Simulation summary

substitutional Sb_Si near the interface of Si4O5N2 with an Si(001) substrate (z = 1.2 Å into a-Si4O5N2 (z = 0 at interface 2), bonding neighbors: 1 N, 3 O) was studied in HSE06 (remark: one site in one model), where its total spin magnetisation in charge state -1 equals 0.00 Bohr magnetons, its shortest bond length of the Sb atom, to O, charge state -1 equals 1.934 Å and its IAO charge of the Sb atom, charge state -1 equals 1.48 e.